First-principles data

Calculations on tetragonal Cr2 Ga1 (I4/mmm) (on the lattice of Cr2Al) with DFT (r2SCAN) yield a mean NN distance of 2.438 angstrom and a mean Ga-site bond distance (CN = 14) of 2.715 angstrom.

With DFT (PBEsol), we obtain for rhombohedral N5 Ti2 V1 Zr2 (R-3m) (+1.6% biaxial strain in the (0001) plane, other dimensions held) a mean NN distance of 2.172 angstrom, a shortest V–X distance (X in the first shell) of 2.123 angstrom and a longest V bond length in the first coordination shell of 2.123 angstrom.

Calculations on monoclinic ordered Cd0.25Zn0.75O (Cm) (+2% uniaxial strain along [100], other dimensions held) with DFT (PBE) yield a mean NN distance of 2.039 angstrom, a shortest Zn–X distance (X in the first shell) of 1.991 angstrom and a longest Zn bond length in the first coordination shell of 2.078 angstrom.

Calculations on orthorhombic F3 S5 Zn4 (Imm2) (on the lattice of Ni4S5F3) with DFT (PBE) yield a mean NN distance of 2.060 angstrom and an average first-shell bond length around the Zn site of 2.185 angstrom.

With PBE+D3(BJ), we obtain for trigonal S1 Se1 W1 (P-3m1) (+2% uniaxial strain along [11-20], other dimensions held) a mean NN distance of 2.451 angstrom, a shortest W–X distance (X in the first shell) of 2.412 angstrom and a longest W bond length in the first coordination shell of 2.542 angstrom.

Calculations on Ba2CuS3 (P-6) (on the lattice of Ba2CuSe3) with DFT (PBEsol) yield a mean NN distance of 2.548 angstrom and an average first-shell bond length around the S site of 2.237 angstrom.

With DFT (PBE), we obtain for trigonal ordered W0.5Mo0.5N (P3m1) (+2% biaxial strain in the (0001) plane, other dimensions held) a mean NN distance of 2.179 angstrom, a shortest N–X distance (X in the first shell) of 2.157 angstrom and a longest N bond length in the first coordination shell of 2.271 angstrom.

With DFT (PBEsol), we obtain for tetragonal Ge2 Ni1 Ru1 (P4/mmm) (+1.8% shear strain between [110] and [001]) a mean NN distance of 2.523 angstrom, a shortest Ge–X distance (X in the first shell) of 2.501 angstrom and a longest Ge bond length in the first coordination shell of 3.009 angstrom.

With DFT (PBEsol), we obtain for MnSe (Cmc21) (+2% uniaxial strain along [010], other dimensions held) a mean NN distance of 2.476 angstrom, a shortest Se–X distance (X in the first shell) of 2.476 angstrom and a longest Se bond length in the first coordination shell of 2.487 angstrom.

With DFT (PBE), we obtain for tetragonal O2 Pd1 (I41/amd) (-1.5% uniaxial strain along [001], other dimensions held) a mean NN distance of 1.977 angstrom, a shortest O–X distance (X in the first shell) of 1.977 angstrom and a longest O bond length in the first coordination shell of 2.035 angstrom.

Calculations on tetragonal Si1 Ta2 (I4/mcm) (+3% biaxial strain in the (100) plane, other dimensions held) with DFT (PBEsol) yield a mean NN distance of 2.642 angstrom, a shortest Si–X distance (X in the first shell) of 2.594 angstrom and a longest Si bond length in the first coordination shell of 2.671 angstrom.

With DFT (PBE), we obtain for orthorhombic B1 Co1 Fe1 (Amm2) (+3% uniaxial strain along [100], other dimensions held) a mean NN distance of 2.110 angstrom, a shortest Fe–X distance (X in the first shell) of 2.151 angstrom and a longest Fe bond length in the first coordination shell of 2.741 angstrom.

Calculations on a 2D sheet of Pt1 S4 Zr1 with DFT (PBE) yield a mean NN distance of 2.458 angstrom, a thickness excluding van der Waals radii of 2.981 angstrom, a cell parameter a of 3.632 angstrom, a b of 5.955 angstrom and a mean Zr-site bond distance (CN = 6) of 2.572 angstrom.

Calculations on tetragonal N5 W4 Zr1 (I4/m) (on the lattice of ZrTi4N5) with DFT (r2SCAN) yield a mean NN distance of 2.073 angstrom and a mean W-site bond distance (CN = 6) of 2.190 angstrom.

With DFT (PBE), we obtain for a sheet of SnBiGaSe4 a mean NN distance of 2.818 angstrom, a thickness excluding van der Waals radii of 10.15 angstrom, a cell parameter a of 4.052 angstrom and a mean Ga-site bond distance (CN = 6) of 2.761 angstrom.

With rVV10, we obtain for tetragonal Cu1 Ge1 O2 (P4/nmm) (on the lattice of SnGeO2) a mean NN distance of 2.039 angstrom and a mean Cu-site bond distance (CN = 4) of 1.929 angstrom.

With DFT (PBEsol), we obtain for orthorhombic ordered Na2MgSe0.5S1.5 (Fmm2) (+4.5% uniaxial strain along [010], other dimensions held) a mean NN distance of 2.657 angstrom, a shortest Mg–X distance (X in the first shell) of 2.554 angstrom and a longest Mg bond length in the first coordination shell of 2.709 angstrom.

With PBE+D3(BJ), we obtain for tetragonal ordered Cd0.25Hg0.75Br2 (P-42m) (+2% biaxial strain in the (001) plane, other dimensions held) a mean NN distance of 2.664 angstrom, a shortest Br–X distance (X in the first shell) of 2.644 angstrom and a longest Br bond length in the first coordination shell of 2.680 angstrom.

Calculations on monoclinic Mg1 O4 Sn3 (Pm) (on the lattice of MgZn3O4) with DFT (PBEsol) yield a mean NN distance of 2.000 angstrom and a mean Sn-site bond distance (CN = 4) of 2.200 angstrom.

Calculations on monoclinic Ge2 Ni3 Pt1 Si2 (Pm) (+3% uniaxial strain along [001], other dimensions held) with DFT (PBEsol) yield a mean NN distance of 2.342 angstrom, a shortest Ni–X distance (X in the first shell) of 2.303 angstrom and a longest Ni bond length in the first coordination shell of 2.880 angstrom.

With DFT (PBE), we obtain for ZnS (P63mc) (on the lattice of ZnSe) a mean NN distance of 2.478 angstrom and a mean S-site bond distance (CN = 4) of 2.483 angstrom.

With DFT (PBEsol), we obtain for a sheet of Ti2GeO2 (on the lattice of V2GeO2) a mean NN distance of 1.968 angstrom, a thickness excluding van der Waals radii of 6.469 angstrom and a mean Ti-site bond distance (CN = 2) of 1.786 angstrom.

Calculations on monoclinic ordered PbSn2S0.5Se2.5 (Cm) (-1.5% uniaxial strain along [001], other dimensions held) with DFT (r2SCAN) yield a mean NN distance of 2.878 angstrom, a shortest S–X distance (X in the first shell) of 2.736 angstrom and a longest S bond length in the first coordination shell of 3.132 angstrom.

Calculations on trigonal C3 Ge1 Si3 Sn1 (P3m1) (+2% biaxial strain in the (0001) plane, other dimensions held) with rev-vdW-DF2 yield a mean NN distance of 2.014 angstrom, a shortest Sn–X distance (X in the first shell) of 2.066 angstrom and a longest Sn bond length in the first coordination shell of 2.283 angstrom.

Calculations on Pt3Au (Pm-3m) (on the lattice of Ni3Au) with DFT (PBEsol) yield a mean NN distance of 2.573 angstrom and a mean Pt-site bond distance (CN = 12) of 2.573 angstrom.

Calculations on a 2D sheet of S3 Sb2 (-0.75% biaxial strain in its plane) with DFT (PBEsol) yield a mean NN distance of 2.511 angstrom, a thickness excluding van der Waals radii of 5.032 angstrom, a shortest Sb–X distance (X in the first shell) of 2.439 angstrom and a longest Sb bond length in the first coordination shell of 2.889 angstrom.

With DFT (PBEsol), we obtain for HfNi5 (F-43m) (+4.5% shear strain between [110] and [001]) a mean NN distance of 2.417 angstrom, a shortest Hf–X distance (X in the first shell) of 2.692 angstrom and a longest Hf bond length in the first coordination shell of 2.904 angstrom.

With DFT (PBE), we obtain for orthorhombic O8 Ta3 W1 (Pmmm) (on the lattice of WV3O8) a mean NN distance of 1.922 angstrom and a mean Ta-site bond distance (CN = 6) of 1.970 angstrom.

Calculations on rhombohedral As1 F6 Li1 (R-3) (+1.12% shear strain between [11-20] and [1-100]) with DFT (PBEsol) yield a mean NN distance of 1.803 angstrom, a shortest F–X distance (X in the first shell) of 1.770 angstrom and a longest F bond length in the first coordination shell of 1.771 angstrom.

With DFT (PBEsol), we obtain for monoclinic Al1 O4 Ta1 (C2/c) (+2.25% biaxial strain in the (001) plane, other dimensions held) a mean NN distance of 1.865 angstrom, a shortest Al–X distance (X in the first shell) of 1.831 angstrom and a longest Al bond length in the first coordination shell of 1.855 angstrom.

Calculations on trigonal Co2 Ni1 Si4 Ti2 (P3m1) (+1.5% biaxial strain in the (11-20) plane, other dimensions held) with DFT (PBEsol) yield a mean NN distance of 2.353 angstrom, a shortest Ni–X distance (X in the first shell) of 2.345 angstrom and a longest Ni bond length in the first coordination shell of 2.536 angstrom.

With rev-vdW-DF2, we obtain for monoclinic Sn1 Te4 Ti1 (P2/m) (on the lattice of ZrSnTe4) a mean NN distance of 2.827 angstrom and a mean Ti-site bond distance (CN = 6) of 2.796 angstrom.